GGA-PBEsol run on Ge(100)-(2×1):H,OH (one of each per dimer, OH at the same end of every dimer in a row), band of the torsion of OH bonded to Ge (one mode per cell) at the reacting site after the step O-H* + Hf(NMe2)4 → O-Hf(NMe2)3* + HNMe2, lateral cell size 1.3 nm² (remark: not checked against measurements; another conformer than in r2SCAN+rVV10; the product may have lower forms) finished: infrared intensity (per cell, field normal to the surface) = 0.2 km/mol
HSE06 on r2SCAN geometries run on amorphous In-Ga-Zn oxide (In:Ga:Zn = 1:1:4), O atom (bonded to 1 In, 1 Ga and 1 Zn; 3.54 Å from the defect) at an O vacancy (charge 0; the missing O was bonded to 1 In and 2 Zn; nearest metals Zn at 1.6 Å, Zn at 1.7 Å, In at 1.8 Å, Zn at 2.8 Å and In at 3.0 Å) (remark: such values missed their lab check; a learned potential made the glass) finished: quadrupole coupling C_Q of ¹⁷O = 4.87 MHz